silanol-terminated SiO2 (α-cristobalite, (101) face) with 4.9 single ≡Si–OH sites per nm², surface O atom (bonded to H and Si, and to Hf of the adsorbate; level with the adsorbate-free surface's top heavy atom) beside the adsorbed product of the step Hf-O-H* + Ti(OMe)4 → Hf-O-Ti(OMe)3* + MeOH (earlier: HfCl4 binds at O-H and loses Cl as HCl, then H2O replaces the grafted group's Cl with OH, releasing HCl (three times)), adsorbed at a surface density of 0.61 × 10¹⁴ per cm² by r2SCAN+rVV10 (remark: the product may have lower forms) => internuclear distance of the oxygen-hydrogen bond 0.97 Å, internuclear distance of the oxygen-silicon bond 1.67 Å, O–Hf(ads) bond length 2.42 Å